Computed values

ZnO (P63mc) with Ti on 6.25% of the Zn sites (2.6×10²¹ cm⁻³), periodic array of neutral dopants, at the undoped r2SCAN lattice, site symmetry m, no spin-orbit coupling by HSE06 on r2SCAN geometries (remark: this method missed its lab check; another form is close in energy, and other methods may prefer it) -> m*_opt ∥ c (undoped host, rigid bands, same n) 0.538 m_e, optical effective mass normal to c of the undoped host at the same electron density in the rigid-band approximation 0.557 m_e
Al:CdSe in the wurtzite (P6₃mc) structure at [Al] = 2.4×10²⁰ cm⁻³, i.e. 1.39% of the Cd sites, periodic array of neutral dopants, at the undoped r2SCAN+rVV10 lattice, no spin-orbit coupling by TASK on r2SCAN geometries (remark: the same calculation in HSE06 missed its lab check) -> m*_opt ∥ c (undoped host, rigid bands, same n) 0.252 m_e, optical effective mass normal to c of the undoped host at the same electron density in the rigid-band approximation 0.288 m_e
P-4m2 phase of GaAlAs2 in which zinc substitutes for 12.5% of the aluminum atoms (1.4×10²¹ dopants per cm³), ordered alloy, periodic array of neutral dopants, at the undoped r2SCAN lattice, no spin-orbit coupling by LAK on r2SCAN geometries (remark: the same calculation in HSE06 missed its lab check) -> optical effective mass along c of the undoped host in the rigid-band approximation at the same hole concentration 0.527 m_e, optical effective mass in the plane normal to c of the pure host with the Fermi level rigidly shifted to give the same hole density 0.525 m_e